First-principles data

With HSE06, we obtain for interstitial C in alpha-quartz SiO2 (charge -1, spin 1/2, about C1 symmetry, nucleus: O with 2 Si at 1.62 to 1.63 Å, 2.76 Å from the atom with the most spin) a principal component of A(¹⁷O) with the smallest absolute value of -2.19 MHz, an intermediate-magnitude principal value of the ¹⁷O hyperfine tensor of -2.29 MHz, a ¹⁷O HFC principal value Aii (greatest in magnitude) of -8.81 MHz and a core correction A1c to the ¹⁷O Fermi-contact hyperfine coupling of 1.50 MHz.